Computed values

## CoSi2 in Fm-3m, free-standing 3.07 nm thick (111) film, 30 atomic layers, both faces Si-terminated and cut 0.77 Å above the next Co layer, with 8.2 H atoms/nm² adsorbed in an ordered layer on the top face, 300 K, current along [10-1], by projection on atomic spheres
r2SCAN results
proportion of the total ballistic conductance G_bal in atomic plane 30 from the top (a plane of silicon): 2.0 %